{"compound": "Pd₂Au₅In₄", "space_group": "P2/m", "method": "DFT-r2SCAN", "PDOS(EF) of palladium 4d orbitals per eV per atom of Pd": 0.14, "PDOS(EF) of gold 5d orbitals per eV per atom of Au": 0.061, "PDOS(EF) of indium 5s orbitals per eV per atom of In": 0.069, "PDOS(EF) of indium 5p orbitals per eV per atom of In": 0.25}
{"compound": "C8H2Ni2O6", "space_group": "R-3", "method": "DFT-HSE06", "computed bandgap energy [eV]": 2.88}